Calculated properties

Within DD-RSH-CAM, with the vacuum from r2SCAN, the Zr2N2Se(0001) surface (P-3m1) (against: water) is found to have an ionisation energy (DD-RSH-CAM) of 5.53 eV and a DD-RSH-CAM electron affinity of 4.35 eV.

The (001) surface of Ruddlesden-Popper Sr2TiO4 (I4/mmm) was studied in DD-RSH-CAM, with the vacuum from r2SCAN, where its ionisation energy (DD-RSH-CAM) equals 5.37 eV and its DD-RSH-CAM electron affinity equals 0.54 eV.

the TlBa2O3Br(001) surface (P4/nmm) (against: water) was studied in DD-RSH-CAM, with the vacuum from r2SCAN, where its ionisation energy (DD-RSH-CAM) equals 6.74 eV and its DD-RSH-CAM electron affinity equals 4.84 eV.